Calculated properties

Within HSE06 hybrid DFT, InGa5N6 [No. 146] is found to have a net magnetization of 0.0 μ_B/atom. Within HSE06+D3, Na4CaBi2 [I-42d] is found to have a net magnetization of 0.0 μ_B/atom. Within r2SCAN+rVV10, CsAgCuVTe4 [Pna21] is found to have a net magnetization of 0.0 μ_B/atom. Within r2SCAN+rVV10, Li7MgCu4Ge3Si [No. 160] is found to have a net magnetization of 0.0 μ_B/atom. Within HSE06 hybrid DFT, Pb2ZrO6 [Pnnm] is found to have a net magnetization of 0.0 μ_B/atom. ScRhO3 [No. 148] was studied in r2SCAN meta-GGA, where its net magnetization equals 0.0 μ_B/atom. Ba3MgTe2S3 [No. 193] was studied in r2SCAN+rVV10, where its net magnetization equals 0.0 μ_B/atom. Fe5AlSi4 [P4/mmm] was studied in r2SCAN meta-GGA, where its net magnetization equals 0.0 μ_B/atom. NbSiB [Cmcm] was studied in DFT (PBEsol), where its net magnetization equals 0.0 μ_B/atom. CaHfO2 [No. 160] was studied in HSEsol, where its net magnetization equals 0.0 μ_B/atom. Within DFT (PBEsol), BaCu4Te2 [No. 65] is found to have a net magnetization of 0.0 μ_B/atom. NbTeS4 [No. 2] was studied in vdW-DF3-opt2, where its net magnetization equals 0.0 μ_B/atom. Ca2Mg2AlON3 [P3m1] was studied in HSE06 hybrid DFT, where its net magnetization equals 0.0 μ_B/atom. La8Cu7O19 [No. 2] was studied in r2SCAN+U, where its net magnetization equals 0.0 μ_B/atom. Within rev-vdW-DF2, LiMg2SbP [No. 156] is found to have a net magnetization of 0.0 μ_B/atom. LiTiPtGa [No. 186] was studied in HSE06 hybrid DFT, where its net magnetization equals 0.0 μ_B/atom.